Compound; Symmetry; System; Theory; Remark; Isotropic ⁶⁹Ga hyperfine coupling a [MHz]; Axial ⁶⁹Ga hyperfine coupling b (A∥ = a + 2b) [MHz]
wurtzite GaN; P63mc; S on N's site next to a vacancy of Ga, charge +1, spin 3/2, about C3v symmetry, nucleus: Ga with 4 N at 1.93 to 1.94 Å, 1.93 Å from the atom with the most spin, mean of 6 alike; DD-PBE0 on HSE06 geometries; "the ground state is unsure; the isotropic part lacks core polarization"; -33.7; 0.31